[HISS] LaMg5Y2 (I4/mmm), (100) surface plane, 13.2 Å film: vacuum work function = 3.49 eV
[SevenNet-0 (machine-learned potential)] Ag3CuNb4O12 (P1): V/N = 12.5 Å^3/atom